| Crystal | Symmetry | Case | Functional | Cell volume per atom [A^3/atom] |
|---|---|---|---|---|
| Ga2PAs | P3m1, no. 156 | -3% isotropic strain within the (0001) plane | PET-OMAD-S (machine-learned potential) | 20 |
| MgZn3S4 | Pmm2, no. 25 | - | MACE-MPA-0 (machine-learned potential) | 21 |